Simulation summary

With r²SCAN+rVV10, we obtain for interstitial Si in In4AsP3 (P-43m) (an ordered alloy) (remark: this charge state isn't settled) a r$_{min}$(Si–P), charge state q = 0 of 2.26 Å.